Simulation summary

compound; symmetry; system; theory; remark; net moment [μB/atom]; measured
FeCo2; -; (0001) slab, about 12 Å thick ({111} on the underlying cubic axes); RPBE; -; 1.97; -
Fe2N; Pbcn; -; DFT (PBEsol); -; 1.01; saturation moment per atom = 0.033 μB (ζ, 0 K)
NaMnFeAs2; Cmme; -; DFT (r2SCAN); -; 0.81; -
D03 Fe3Co; Fm-3m; (110) surface, 8.0 Å film; r²SCAN+rVV10; -; 2.53; -
TiO; -; (10-11) slab, about 7 Å thick, with N for the outermost O; DFT (PBEsol); -; 0.04; -
Co2Ni; P-3m1; (0001) slab, 18.0 Å film; DFT (LDA); -; 1.31; -
CoFe; Imma; (001) slab, 7.9 Å film; DFT (LDA); -; 2.18; -
MnNiTe2; P-3m1; (10-10) slab, 14.1 Å film; WC; -; 0.85; -
TiPS3; R-3; -; DFT (r2SCAN); doubtful; 0.20; -
tetragonal Fe2As; P4/nmm; (100) slab, 9.2 Å film; DFT (PBE); -; 1.43; -
Fe2Ni3; -; (100) slab, about 7 Å thick ({211} on the underlying cubic axes); DFT (r2SCAN); -; 1.62; -
CoAl2; -; (001) film, about 8 Å thick, with Ti for the outermost Al; DFT (PBE); -; 0.66; -
MnP; Pnma; -; DFT (PBEsol); -; 0.62; saturation moment per atom = 0.6 μB (B31, 2S per Mn from saturation magnetization)
CdI2-type FeBr2; P-3m1; sheet, 4 layers; r²SCAN+rVV10; -; 1.33; -
PtNi2; P2_1/m; -; DFT (PBEsol); -; 0.53; -
MgO; -; (10-10) slab, about 14 Å thick, with Ni for the outermost Mg; DFT (PBEsol); -; 0.20; -
Fe2PtCo; Pmmm; -; rSCAN; -; 1.99; -
Fe2B; I4/mcm; -; DFT (LDA); -; 0.72; saturation moment per atom = 1.27 μB (CuAl2 type)
MnOF; Pnma; isolated sheet, 2 layers; PBE+U; -; 1.33; -
FeOCl; Pmmn; isolated sheet, 1 layer; optB88-vdW; not the ground state; 1.41; -
ilmenite NiTiO3; -; (10-11) slab, 8.4 Å film; DFT (PBE); -; 0.40; -
PtNi3; C2/m; (100) slab, 12.7 Å film; DFT (PBE); -; 0.63; -
L12 MnNi3; Pm-3m; (111) slab, 6.1 Å film; DFT (LDA); -; 1.22; -
rutile VO2; P42/mnm; (100) surface, 6.8 Å film; DFT (PBEsol); -; 0.33; -